DFT results

Compound, Symmetry, System, Functional, Remark, Atomic volume [Å³/atom]
MnRu3, "P4/mmm, No. 123", -, PBEsol, doubtful, 12.7
Al4AsNP2, "Amm2, No. 38", at 8 GPa, PET-MAD-S 1.6 (machine-learned potential), -, 16.8